Calculated properties

Hf2NiRh5 (Pbam, #55) | r²SCAN | spectral width of the indefinite-permittivity range 0.00 eV | average imaginary part of the interband relative permittivity (800–2500 nm) 44
BaCuIn4 (Pmma, #51) | r²SCAN | spectral width of the indefinite-permittivity range 0.00 eV | average imaginary part of the interband relative permittivity (800–2500 nm) 46
TiTa2W3 (P4/mmm, #123) | r²SCAN | spectral width of the indefinite-permittivity range 0.00 eV | average imaginary part of the interband relative permittivity (800–2500 nm) 23
Sr3RhTi2O9 (P-3m1, #164) | r²SCAN | spectral width of the indefinite-permittivity range 0.39 eV | average imaginary part of the interband relative permittivity (800–2500 nm) 0.16
Pd8Al2S (C2/m, #12) | r²SCAN | spectral width of the indefinite-permittivity range 0.00 eV | average imaginary part of the interband relative permittivity (800–2500 nm) 34
Ba2Pt3AuIn4 (P-4m2) | r²SCAN | spectral width of the indefinite-permittivity range 0.00 eV | average imaginary part of the interband relative permittivity (800–2500 nm) 37
UFe8Al4 (I4/mmm, #139) | r²SCAN | spectral width of the indefinite-permittivity range 0.00 eV | average imaginary part of the interband relative permittivity (800–2500 nm) 54
AuGa8 (I4/mmm, #139) | r²SCAN | spectral width of the indefinite-permittivity range 0.00 eV | average imaginary part of the interband relative permittivity (800–2500 nm) 98
Y3Pt2Sn3 (P-62m, #189) | r²SCAN | spectral width of the indefinite-permittivity range 0.00 eV | average imaginary part of the interband relative permittivity (800–2500 nm) 44
La5InS4 (I4/m, #87) | r2SCAN+rVV10 | spectral width of the indefinite-permittivity range 0.00 eV | average imaginary part of the interband relative permittivity (800–2500 nm) 21
MgAu2Al (P4/mmm, #123) | r²SCAN | spectral width of the indefinite-permittivity range 0.00 eV | average imaginary part of the interband relative permittivity (800–2500 nm) 34
BaAl (P63/mmc, #194) | r2SCAN+rVV10 | spectral width of the indefinite-permittivity range 0.00 eV | average imaginary part of the interband relative permittivity (800–2500 nm) 21
La4Ag3Au (P4/mmm) | r²SCAN | spectral width of the indefinite-permittivity range 0.00 eV | average imaginary part of the interband relative permittivity (800–2500 nm) 23
La3Pt4Al2 (C2/m) | r²SCAN | spectral width of the indefinite-permittivity range 0.00 eV | average imaginary part of the interband relative permittivity (800–2500 nm) 37
Sr2CaPd8Pt (R-3m) | r²SCAN | spectral width of the indefinite-permittivity range 0.00 eV | average imaginary part of the interband relative permittivity (800–2500 nm) 41
MgAgGa3 (P21/m, #11) | r²SCAN | spectral width of the indefinite-permittivity range 0.00 eV | average imaginary part of the interband relative permittivity (800–2500 nm) 73
Hf2Zn2C (R-3m, #166) | r²SCAN | spectral width of the indefinite-permittivity range 0.02 eV | average imaginary part of the interband relative permittivity (800–2500 nm) 39
PdCu4Al2 (I4/mmm, #139) | r²SCAN | spectral width of the indefinite-permittivity range 0.00 eV | average imaginary part of the interband relative permittivity (800–2500 nm) 33
BaMg8Al4 (I4/mmm) | r²SCAN | spectral width of the indefinite-permittivity range 0.00 eV | average imaginary part of the interband relative permittivity (800–2500 nm) 62
Mg3Ga4Al7 (C2/m, #12) | r²SCAN | spectral width of the indefinite-permittivity range 0.00 eV | average imaginary part of the interband relative permittivity (800–2500 nm) 80
Ba2Au4Ga3Sb (P-4m2) | r²SCAN | spectral width of the indefinite-permittivity range 0.00 eV | average imaginary part of the interband relative permittivity (800–2500 nm) 39
Sr3Pt7B2 (R-3m) | r²SCAN | spectral width of the indefinite-permittivity range 0.00 eV | average imaginary part of the interband relative permittivity (800–2500 nm) 42
SrHfSb2 (R-3m, #166) | r2SCAN+rVV10 | spectral width of the indefinite-permittivity range 0.00 eV | average imaginary part of the interband relative permittivity (800–2500 nm) 14
LaCuSi2 (Cmcm) | r²SCAN | spectral width of the indefinite-permittivity range 0.00 eV | average imaginary part of the interband relative permittivity (800–2500 nm) 36